DFT results

## NiO6SnTe (0001) surface [P-31c], terminated by 3 O, with NiTe beneath, from the bulk band edges
r²SCAN+U results
electron affinity χ: 7.9 eV

## Mg2SeTe (30-1) surface [Cm], Mg-terminated, with Mg2Te2Se2 beneath, from the bulk band edges
r²SCAN+rVV10 results
electron affinity χ: 3.3 eV

## barium lanthanum manganese sulfide (BaLa2MnS5) [I4/mcm], (101) facet, S-terminated, with BaMn beneath, from the bulk band edges
HSE results
electron affinity χ: 2.6 eV

## Ca3C3Cl2 [Cmcm], (130) surface, ending in Cl over Ca, from the bulk band edges
r²SCAN results
electron affinity χ: 2.0 eV

## Cu2B2SeS3 [C2], (20-1) surface, ending in Cu over S, from the bulk band edges
HSE results
electron affinity χ: 2.7 eV

## FeRh2S4 [Fd-3m], (111) surface, ending in Rh over Fe, from the bulk band edges
r²SCAN results
electron affinity χ: 3.7 eV

## Ba3NiNb2O9 [P-3m1], (10-11) surface, ending in half a plane of NiO2 over BaO, from the bulk band edges
r²SCAN+U results
electron affinity χ: 2.2 eV

## Al2Se2SrTe2 (010) surface [Cccm], terminated by half a layer of Sr, with Te beneath, from the bulk band edges
HSE results
electron affinity χ: 1.8 eV